Computed values

tetragonal Ti3HfO8 (I-42m, tetragonal)
functional: PBE
calculated Eg: 2.6 eV

rhombohedral NaScF4 (R-3m, rhombohedral)
functional: GW (G0W0@PBE)
calculated Eg: 10.6 eV